First-principles data

[SCAN+rVV10] monoclinic Pb3SnS4(010) slab (P2_1/m, #11), 4.1 Å thick film (remark: doubtful: it includes the strain energy of another functional's geometry): surface energy = 0.3 J/m2
[LDA] MgSc4C2S (P-6m2), (11-20) surface, 6.7 Å film (remark: doubtful: it includes the strain energy of another functional's geometry): surface energy = 1.6 J/m2
[HISS+SOC] trigonal YF3(0001) slab (P-3c1, #165), 10.4 Å thick film (remark: doubtful: it includes the strain energy of another functional's geometry): surface energy = 0.6 J/m2
[PBEsol] Zr2W2C3 (R-3m), (11-20) surface, 4.7 Å film: surface energy = 3.4 J/m2
[PET-OMat-S (machine-learned potential)] Rh5Cu (P4/mmm), (101) surface, 10.4 Å film: surface energy = 2.2 J/m2
[MACE-MPA-0 (machine-learned potential)] FeRh4 (I4/mmm), (001) surface, 9.2 Å film (remark: not the ground state): surface energy = 2.8 J/m2
[N12] orthorhombic La2PtCuGe4(010) slab (Amm2, #38), 10.9 Å thick film (remark: doubtful: it includes the strain energy of another functional's geometry): surface energy = 1.2 J/m2
[HISS+SOC] Ta3Cr (P4/mmm), (110) surface, 6.7 Å film (remark: doubtful: it includes the strain energy of another functional's geometry): surface energy = 3.1 J/m2
[r2SCAN] orthorhombic AgCuNiSn(010) slab (Ama2, #40), 8.9 Å thick film: surface energy = 0.8 J/m2
[r2SCAN] orthorhombic KNa2P(010) slab (Pmmn, #59), 16.0 Å thick film: surface energy = 0.3 J/m2
[MACE-MPA-0 (machine-learned potential)] tetragonal TiPt2Cu(110) slab (P4/mmm, #123), 6.8 Å thick film: surface energy = 1.4 J/m2
[optB88-vdW] Hf2Nb3C2N3 (C2/m), (100) surface, 13.8 Å film (remark: doubtful: it includes the strain energy of another functional's geometry): surface energy = 3.9 J/m2
[LDA] cubic Ba2SrCa(110) slab (F-43m, #216), 16.6 Å thick film (remark: doubtful: it includes the strain energy of another functional's geometry): surface energy = 0.4 J/m2
[r²SCAN+SOC] monoclinic BaAu4As2(100) slab (C2/m, #12), 12.0 Å thick film: surface energy = 0.6 J/m2
[HSE06] monoclinic Bi3SeS3(010) slab (P2_1/m, #11), 7.7 Å thick film (remark: doubtful: it includes the strain energy of another functional's geometry): surface energy = 0.1 J/m2
[PBEsol] tetragonal YRh2As2(100) slab (P4/nmm, #129), 4.2 Å thick film: surface energy = 1.2 J/m2
[HSE06] monoclinic Zr4ZnIn(110) slab (C2/m, #12), 14.5 Å thick film (remark: doubtful: it includes the strain energy of another functional's geometry): surface energy = 1.6 J/m2
[HSE06] NbMo8 (I4/mmm), (110) surface, 6.7 Å film (remark: doubtful: it includes the strain energy of another functional's geometry): surface energy = 3.4 J/m2
[PET-OMAD-S (machine-learned potential)] tetragonal Hf4TiN5(100) slab (I4/m, #87), 10.6 Å thick film: surface energy = 2.0 J/m2
[MACE-MPA-0 (machine-learned potential)] TaRuAu (I4mm), (100) surface, 13.2 Å film: surface energy = 2.2 J/m2
[EAM (force field)] Zr4NiCu (P4/mcc), (101) surface, 4.0 Å film: surface energy = 1.9 J/m2
[r²SCAN+D3(BJ)] monoclinic RbKSb2S4(100) slab (C2, #5), 19.0 Å thick film: surface energy = 0.4 J/m2
[r2SCAN] trigonal V3CrAl2C2(11-20) slab (P3m1, #156), 7.2 Å thick film (remark: doubtful: it includes the strain energy of another functional's geometry): surface energy = 3.0 J/m2
[r2SCAN] tetragonal Cu2InFeSe4(100) slab (I-42m, #121), 11.3 Å thick film: surface energy = 0.7 J/m2
[r2SCAN] rhombohedral Ge3Si6C(11-20) slab (R3m, #160), 7.5 Å thick film (remark: doubtful: the cells may differ in a second way, such as a distortion that only some of them made, so their differences needn't come from the stated change): surface energy = 1.0 J/m2
[LDA] ScNiSn (F-43m), (110) surface, 8.6 Å film: surface energy = 1.7 J/m2
[MACE-MPA-0 (machine-learned potential)] tetragonal ZrPt7Ge2(100) slab (I4/mmm, #139), 6.0 Å thick film: surface energy = 1.7 J/m2
[HSE06] monoclinic Al2O3(010) slab (P2_1/c, #14), 12.0 Å thick film: surface energy = 1.2 J/m2; vs experimental value: Al2O3 (phase not stated): mean surface energy 0.905 J/m² (face)
[MACE-MPA-0+D3(BJ) (machine-learned potential)] orthorhombic BaCaSi(010) slab (Pnma, #62), 12.5 Å thick film: surface energy = 0.7 J/m2
[LDA] cubic Ca8Rh(111) slab (Fm-3m, #225), 19.1 Å thick film (remark: doubtful: it includes the strain energy of another functional's geometry): surface energy = 0.4 J/m2
[LDA] Ti2NbGe2 (P4/mbm), (100) surface, 6.8 Å film (remark: doubtful: it includes the strain energy of another functional's geometry): surface energy = 2.7 J/m2
[SevenNet-l3i5 (machine-learned potential)] MgCoZn12 (C2/m), (100) surface, 10.4 Å film: surface energy = 0.7 J/m2